First-principles data

Formula & Symmetry & Case & Functional & Remark & Result \\
\hline
ZrSi2 & Cmcm & Re migration by the interstitial mechanism, axes c < a < b & RPBE on r2SCAN geometries & not checked against measurements & migration barrier within the (010) plane 3.51 eV; upper-bound activation energy for migration in three dimensions 5.87 eV; highest saddle-point energy along the Re diffusion path relative to bulk Re 4.16 eV \\
titanium diboride & P6/mmm & vacancy-assisted yttrium migration, substitutional on the Ti site, paired with V_Ti & r2SCAN & not checked against measurements; activation energies built on it missed their lab check & migration barrier within the (001) plane 5.82 eV; upper-bound activation energy for migration in three dimensions 10.87 eV; highest saddle-point energy for solute jumps, relative to the most stable solute–vacancy pair 4.56 eV \\